Computed values

When Ni5B3 [I4/mcm] is calculated with r2SCAN meta-GGA, the width of the hyperbolic range of photon energy is 0.00 eV, the chroma C* is 6, the lightness L* is 81, the redness a* is 3, the yellowness b* is 5 and the least plasma energy over polarisations is 2.82 eV.
We ran r2SCAN meta-GGA on YAgAl2 [R-3m] and found that its width of the hyperbolic range of photon energy is 0.00 eV, its chroma C* is 3, its lightness L* is 78, its redness a* is -1, its yellowness b* is -3 and its least plasma energy over polarisations is 2.79 eV.
When Y2NiB10 [Pbam] is calculated with r2SCAN meta-GGA, the width of the hyperbolic range of photon energy is 0.00 eV, the chroma C* is 7, the lightness L* is 70, the redness a* is 0.00, the yellowness b* is 6.5 and the least plasma energy over polarisations is 2.71 eV.
When Hf3Ge [P42/n] is calculated with r2SCAN meta-GGA, the width of the hyperbolic range of photon energy is 0.00 eV, the chroma C* is 5, the lightness L* is 76, the redness a* is 1, the yellowness b* is 5 and the least plasma energy over polarisations is 1.28 eV.